DFT-HSE06 predicts that the Mo interstitial defect inside an unsupported 2H-MoS2 monolayer with 4% in-plane biaxial tensile strain (remark: not checked against measurements) has a binding energy of the free neutral atom to the sheet (positive if bound) of 2.48 eV.